First-principles data

PBE gives ZrSi7C8 (Pm) an electron effective mass of 0.46 m_e.